First-principles data

Compound, Space group, Theory, Volume [Å3/atom]
SnSiGe, "Cm, #8", PET-OMAD-S (machine-learned potential), 25.2
K6NbSbSe8, "R3, #146", PET-OMat-S (machine-learned potential), 34.0
Sc2TiSiO7, Cm, rigid-ion Morse (force field), 12.5
ScAlB2N4, "Pm, #6", GGA-PBEsol, 8.5